## RhPt2Sn2 [No. 164]
HSE06 results
ΔHf: -0.5 eV per atom